Task: estimate the r2SCAN result for monoclinic GaAgSe2O8 [No. 12] (under biaxial strain of -3% in the (001) plane, other dimensions fixed).
Answer: mean nearest-neighbour (NN) spacing 1.722 Å, shortest Se nearest-neighbour distance 1.608 Å and distance from Se to its farthest first-shell neighbor 1.659 Å

Task: estimate the HSE06+D3 result for tetragonal GeCl4 [No. 121] (remark: without LO-TO splitting).
Answer: highest-frequency Γ mode without LO–TO splitting 441 1/cm

Task: estimate the SevenNet-0 (machine-learned potential) result for tetragonal ZnRh5 [No. 123] (under biaxial strain of +2.4% in the (001) plane, other dimensions fixed) (remark: without LO-TO splitting).
Answer: highest-frequency Γ mode without LO–TO splitting 186 1/cm

Task: estimate the N12-SX result for rhombohedral ordered Mg0.2Cd0.8Se [No. 160].
Answer: computed energy gap 1.78 eV